First-principles data

(0001)-oriented β-Si₃N₄ covered by NH₂ and NH species at respective areal densities of 6.0 and 6.0 per nm², etch step (*N)2(*NH)Si(OH) + H2O(g) → (*N)2Si(OH)2···*NH2 (H2O adding across the Si-N back bond (to *NH), with a neighbouring group of the surface as the proton's relay), 1.50 nm² surface cell
functional: transition-state theory on HSE06-D3(BJ)//r2SCAN+rVV10
remark: r2SCAN+rVV10 missed its lab check on barriers
base-10 logarithm of the reaction rate in s⁻¹ per unoccupied site, starting from the gaseous reactant at 1 Torr and 25 °C: -26.5
base-10 logarithm of the reaction rate in s⁻¹ per unoccupied site, starting from the gaseous reactant at 1 Torr and 250 °C: -14.7
base-10 logarithm of the reaction rate in s⁻¹ per unoccupied site, starting from the gaseous reactant at 1 Torr and 600 °C: -8.3
common logarithm of the rate coefficient in s⁻¹ for crossing the barrier from the adsorbed state at 25 °C: -24.6
common logarithm of the rate coefficient in s⁻¹ for crossing the barrier from the adsorbed state at 250 °C: -9.4
common logarithm of the rate coefficient in s⁻¹ for crossing the barrier from the adsorbed state at 600 °C: -1.4

H-Si(110) surface with each top Si atom singly terminated, etch step (*Si)(*SiH)2Si(OH) + HF(g) → (*Si)(*SiH)SiF(OH) + *SiH2 (HF breaking the Si-Si chain bond), 1.25 nm² surface cell
functional: transition-state theory on RPBE//r2SCAN+rVV10
remark: r2SCAN+rVV10 missed its lab check on barriers
base-10 logarithm of the reaction rate in s⁻¹ per unoccupied site, starting from the gaseous reactant at 1 Torr and 25 °C: -25.0
base-10 logarithm of the reaction rate in s⁻¹ per unoccupied site, starting from the gaseous reactant at 1 Torr and 250 °C: -13.1
base-10 logarithm of the reaction rate in s⁻¹ per unoccupied site, starting from the gaseous reactant at 1 Torr and 600 °C: -6.7
common logarithm of the rate coefficient in s⁻¹ for crossing the barrier from the adsorbed state at 25 °C: -18.7
common logarithm of the rate coefficient in s⁻¹ for crossing the barrier from the adsorbed state at 250 °C: -5.6

α-cristobalite SiO₂(101) with single silanols (one OH per surface Si) at 4.9 per nm², reaction O-Si(nPr)Cl2* + H → O-SiCl2* + C3H8 (ligand's removal by a hydrogen atom; following O-H* + Si(nPr)Cl3 → O-Si(nPr)Cl2* + HCl; the grafted Si is bonded to one O of the surface), 1.63 nm² surface cell
functional: transition-state theory on ωB97M-V//r2SCAN+rVV10 with a CCSD(T) cluster correction
remark: not checked against measurements
log₁₀ of the rate of crossing the barrier from the gas, per free site, in s⁻¹, at p = 1 Torr and T = 100 °C: -13.2
log₁₀ of the rate of crossing the barrier from the gas, per free site, in s⁻¹, at p = 1 Torr and T = 200 °C: -9.3
log₁₀ of the rate of crossing the barrier from the gas, per free site, in s⁻¹, at p = 1 Torr and T = 300 °C: -6.7
log₁₀ of the rate of crossing the barrier from the gas, per free site, in s⁻¹, at p = 1 Torr and T = 400 °C: -4.9

H-covered Si(001)-2×1, reaction SiH3CH3(g) + H* → SiH2CH3* + H2(g) (exchange with a surface group; the two bonds swap partners) at a surface Ge atom next to Si, 2.36 nm² cell
functional: transition-state theory on r2SCAN+rVV10
remark: not checked against measurements
base-10 logarithm of the forward reaction rate (s⁻¹ per vacant site) for the gaseous reactant at 1 Torr and 400 °C: -10.8
base-10 logarithm of the forward reaction rate (s⁻¹ per vacant site) for the gaseous reactant at 1 Torr and 600 °C: -7.5
base-10 logarithm of the forward reaction rate (s⁻¹ per vacant site) for the gaseous reactant at 1 Torr and 800 °C: -5.3
base-10 logarithm of the forward reaction rate (s⁻¹ per vacant site) for the gaseous reactant at 1 Torr and 1000 °C: -3.8
common logarithm of the rate coefficient in s⁻¹ for reaction from the adsorbed state at T = 400 °C: -2.3

clean Si(001)-2×1, with one Ga atom just under the site, reaction SiH3CH3(g) → SiH2CH3* + H* (dissociative adsorption) at the two atoms of one dimer (bare Si and bare Si), 2.36 nm² cell
functional: transition-state theory on RPBE//r2SCAN+rVV10
remark: r2SCAN+rVV10 missed its lab check on barriers
log₁₀ of the rate of crossing the barrier from the gas, per free site, in s⁻¹, at p = 1 Torr and T = 400 °C: -1.3
log₁₀ of the rate of crossing the barrier from the gas, per free site, in s⁻¹, at p = 1 Torr and T = 600 °C: -0.5
log₁₀ of the rate of crossing the barrier from the gas, per free site, in s⁻¹, at p = 1 Torr and T = 800 °C: 0.0
log₁₀ of the rate of crossing the barrier from the gas, per free site, in s⁻¹, at p = 1 Torr and T = 1000 °C: 0.3

H-covered GaN(0001), reaction InCH3(g) + H* → InH(CH3)* (insertion in a surface bond) at a surface Ga atom, H on three top atoms in four, 1.05 nm² cell
functional: transition-state theory on HSE06-D3(BJ)//r2SCAN+rVV10
remark: not checked against measurements
log₁₀ of the rate of crossing the barrier from the gas, per free site, in s⁻¹, at p = 1 Torr and T = 1100 °C: 4.4
log10 of the rate coefficient in s⁻¹ for crossing the barrier out of the adsorbed state at 700 °C: 4.0
log10 of the rate coefficient in s⁻¹ for crossing the barrier out of the adsorbed state at 900 °C: 5.5
log10 of the rate coefficient in s⁻¹ for crossing the barrier out of the adsorbed state at 1100 °C: 6.6

hydrogen-covered germanium (111) surface, reaction GeH3(g) + H* → GeH4(g) (abstraction by a radical) at a surface Ge atom, 1.25 nm² surface cell
functional: transition-state theory on HSE06-D3(BJ)//r2SCAN+rVV10 with a ωB97M-V cluster correction
remark: r2SCAN+rVV10 missed its lab check on barriers
log₁₀ of the rate of crossing the barrier from the gas, per free site, in s⁻¹, at p = 1 Torr and T = 300 °C: 2.8
log₁₀ of the rate of crossing the barrier from the gas, per free site, in s⁻¹, at p = 1 Torr and T = 400 °C: 3.0
log₁₀ of the rate of crossing the barrier from the gas, per free site, in s⁻¹, at p = 1 Torr and T = 500 °C: 3.2
log10 of the rate coefficient in s⁻¹ for crossing the barrier out of the adsorbed state at 300 °C: 10.7
log10 of the rate coefficient in s⁻¹ for crossing the barrier out of the adsorbed state at 400 °C: 11.1
log10 of the rate coefficient in s⁻¹ for crossing the barrier out of the adsorbed state at 500 °C: 11.4

δ-ZnCl₂ (100) slab, ligand transfer Cl* + Al(CH3)3 → CH3* + AlCl(CH3)2, which hands CH3 to a top Zn atom (originally bonded to 4 Cl), 1.82 nm² surface cell
functional: transition-state theory on HSE06-D3(BJ)//r2SCAN+rVV10
remark: r2SCAN+rVV10 missed its lab check on barriers; the products lie above the transition state
log10 of the rate per vacant site in s⁻¹ for barrier crossing from the gas phase, 1 Torr and 150 °C: -0.7
log10 of the rate per vacant site in s⁻¹ for barrier crossing from the gas phase, 1 Torr and 250 °C: -0.7
log10 of the rate per vacant site in s⁻¹ for barrier crossing from the gas phase, 1 Torr and 350 °C: -0.7
log10 of the unimolecular rate constant in s⁻¹ at 150 °C, adsorbed state to transition state: 5.2
log10 of the unimolecular rate constant in s⁻¹ at 250 °C, adsorbed state to transition state: 6.4
log10 of the unimolecular rate constant in s⁻¹ at 350 °C, adsorbed state to transition state: 7.1

(0001) face of 4H-SiC with every outermost silicon atom terminated by a single OH, etch step (*C)3Si(OH) + HF(g) → (*C)2SiF(OH) + *CH (HF breaking the Si-C back bond), 0.98 nm² surface cell
functional: transition-state theory on HSE06-D3(BJ)//r2SCAN+rVV10
remark: r2SCAN+rVV10 missed its lab check on barriers; on the hexagonally stacked one of this polytype's two terraces
base-10 logarithm of the reaction rate in s⁻¹ per unoccupied site, starting from the gaseous reactant at 1 Torr and 25 °C: -49.2
base-10 logarithm of the reaction rate in s⁻¹ per unoccupied site, starting from the gaseous reactant at 1 Torr and 250 °C: -27.1
base-10 logarithm of the reaction rate in s⁻¹ per unoccupied site, starting from the gaseous reactant at 1 Torr and 600 °C: -15.3
common logarithm of the rate coefficient in s⁻¹ for crossing the barrier from the adsorbed state at 25 °C: -46.3
common logarithm of the rate coefficient in s⁻¹ for crossing the barrier from the adsorbed state at 250 °C: -21.1
common logarithm of the rate coefficient in s⁻¹ for crossing the barrier from the adsorbed state at 600 °C: -7.6

aminated monoclinic HfO₂ (001), bearing 3.8 bridging NH₂ per nm² and 3.8 bridging OH per nm², etch step *Hf + *OH + HI(g) → *Hf-I + H2O(g) (HI turning OH into H2O), 1.06 nm² surface cell
functional: transition-state theory on ωB97M-V//r2SCAN+rVV10
remark: not checked against measurements; the products lie above the transition state; the surface is metastable, as it has a lower form
log10 of the rate per vacant site in s⁻¹ for barrier crossing from the gas phase, 1 Torr and 25 °C: 2.7
log10 of the rate per vacant site in s⁻¹ for barrier crossing from the gas phase, 1 Torr and 250 °C: 2.5
log10 of the rate per vacant site in s⁻¹ for barrier crossing from the gas phase, 1 Torr and 600 °C: 2.5
log10 of the unimolecular rate constant in s⁻¹ at 25 °C, adsorbed state to transition state: 8.1
log10 of the unimolecular rate constant in s⁻¹ at 250 °C, adsorbed state to transition state: 9.7
log10 of the unimolecular rate constant in s⁻¹ at 600 °C, adsorbed state to transition state: 10.6